- GeSi3 (Fmm2), -1.5% [001] uniaxial strain, lateral dimensions fixed: Tersoff (force field) total energy per atom referenced to zero strain 1.697 meV atom⁻¹, axial stress under uniaxial loading (tensile positive) -1.662 GPa